## Gd₂SiWO₈ (I4̄, no. 82), under 8 GPa pressure
SevenNet-0+D3(BJ) (machine-learned potential) results
mean atomic volume: 11.5 Å3/atom

## Ca₂Sc₂CAs₂ (P6̄m2, no. 187)
PET-MAD-S 1.6 (machine-learned potential) results
mean atomic volume: 23.3 Å3/atom

## ScIn3O6 (R32), R32 order with 50% unlike pairs
DFT-PBE results
mean atomic volume: 13.0 Å3/atom

## Ba2PbSn3O9 (P4/mmm), +1% uniaxial strain along [100]
DFT-PBEsol results
CBM effective mass: 0.19 m0

## HfNbO4 (P-4m2), at 10 GPa
DFT-PBEsol results
mean atomic volume: 10.1 Å3/atom

## PdAg4Cd2In (R-3m)
DFT-PBE results
mean atomic volume: 18.9 Å3/atom

## MgHg₃Se₄ (Pm, no. 6)
DFT-PBEsol results
mean atomic volume: 28.3 Å3/atom

## BaPt₂S₃ (P4₁2₁2, no. 92), (001) in-plane biaxial strain of +0.8%
HSE06@PBE results
calculated electronic band gap: 1.97 eV

## WMoTe₄ (P6̄m2, no. 187)
rev-vdW-DF2 results
a-axis length: 3.535 angstrom
unit-cell parameter c: 14.09 angstrom
mass density: 8.606 g/cm³
mean nearest-neighbour distance: 2.734 angstrom

## rubidium silver bismuth chloride (P4/mmm, no. 123), under 2 GPa pressure
LAK results
calculated electronic band gap: 0.00 eV

## Ge₄SSe₂Te (Pm, no. 6)
DFT (LDA) results
calculated smallest valence-to-conduction band gap at the same k-point: 0.641 eV

## Mg₄SnSiO₈ (P3m1, no. 156)
rigid-ion Morse (force field) results
remark: without LO-TO splitting
highest Γ-point phonon frequency: 888 cm-1